Calculated properties

Task: estimate the DFT (r2SCAN) result for a neutral O vacancy (site 3 of 8) in ZrTi2GeO8 (Cm) (36-atom cell, from the pure elements).
Answer: ΔEf 5.3 eV

Q: What does DFT (r2SCAN) give for a hafnium atom occupying a niobium lattice site (Hf_Nb) (5-fold site) in tetragonal Nb₄N₃ (1 in 20)?
A: The lattice parameter a is 4.403 Å, the cell parameter along the c axis is 8.634 Å, the average distance from the dopant site to its 5 nearest neighbors is 2.196 Å and the per-atom volume change ΔV/V0 is 0.541 %.